Simulation summary

r2SCAN+U run on CoSc2IrO8 (#65) finished: B/G ratio = 2.43, longitudinal speed of sound = 6.91 km s⁻¹, transverse acoustic velocity = 3.56 km s⁻¹, mean sound speed = 3.99 km s⁻¹, Θ_D = 529 K, glass limit of κ_lat = 1.6 W/mK
r2SCAN+rVV10 shifted to the HSE06 gap run on ZnSnSbP (#9) finished: principal refractive index at 589 nm (axis inclined 3° to c) = 4.35, refractive index (589 nm, nearly ⊥ bc plane) = 4.49, n (E ∥ b, λ = 589 nm) = 4.81
r²SCAN run on TiFeRh2 (#123) finished: number of 3d electrons per titanium atom in filled states = 2.8, Ti 3d-band center vs. E_F (occupied states) = -2.75 eV, number of 3d electrons per iron atom in filled states = 6.5, Fe 3d-band center vs. E_F (occupied states) = -3.49 eV, number of 4d electrons per rhodium atom in filled states = 8.4, Rh 4d-band center vs. E_F (occupied states) = -3.15 eV
r²SCAN run on Na2CaBiH (#123) finished: energy above the hull (EAH) = 23 meV atom⁻¹, E_coh per atom = 2.41 eV/atom, volumetric mass density = 4.37 g/cm^3, DFT+SOC formation energy = -0.622 eV/atom
r²SCAN run on Na3Ba(O2)4 (#139) finished: ε_2^inter(0.5 eV) = 16, ε_2^inter(0.75 eV) = 5.3, ε_2^inter(1 eV) = 0.88, ε_2^inter(1.25 eV) = 0.07, ε_2^inter(1.5 eV) = 0.00, ε_2^inter(2 eV) = 0.00
r2SCAN+U run on CaCu3Ga2Ru2O12 (#201) finished: Cu–O nearest-neighbor distance = 1.94 Å, Ru–O nearest-neighbor distance = 1.95 Å, Ga–O nearest-neighbor distance = 1.97 Å, Ca–O nearest-neighbor distance = 2.60 Å
r²SCAN run on Nb3Mn2Al3 (#71) finished: mean Bader effective charge Q_B of Nb = 0.10 e, mean Bader effective charge Q_B of Mn = -0.32 e, mean Bader effective charge Q_B of Al = 0.12 e
r²SCAN run on BaMgAlGe2 (I-4m2) finished: mean Bader effective charge Q_B of Ba = 1.25 e, mean Bader effective charge Q_B of Mg = 1.55 e, mean Bader effective charge Q_B of Al = 1.06 e, mean Bader effective charge Q_B of Ge = -1.93 e
r²SCAN run on Ca2AgGe3 (#70) finished: mean atomic volume = 23 Å^3/atom
r²SCAN run on LaNi2Zn9 (I41/amd) finished: spectral extent of optical hyperbolicity = 0.00 eV, average interband dielectric loss factor ε″ over the 800–2500 nm band = 48
r²SCAN run on CaAuIn3 (P21/m) finished: Ca 3d contribution to N(E_F) in states per eV per Ca atom = 0.28, Au 5d contribution to N(E_F) in states per eV per Au atom = 0.063, In 5s contribution to N(E_F) in states per eV per In atom = 0.088, In 5p contribution to N(E_F) in states per eV per In atom = 0.30
r2SCAN+rVV10 shifted to the HSE06 gap run on C8H20AuClN4O2 (C2/c) finished: absorption threshold for vertical transitions at α = 1 μm⁻¹ = 4.89 eV, calculated optical absorption onset relative to E_g = 0.05 eV, absorption threshold for vertical transitions at α = 10 μm⁻¹ = 4.98 eV, α_dir(589 nm) = 0.00 per μm, maximum theoretical PV efficiency for a 0.5-micrometer-thick absorber (direct absorption only) = 0.0 %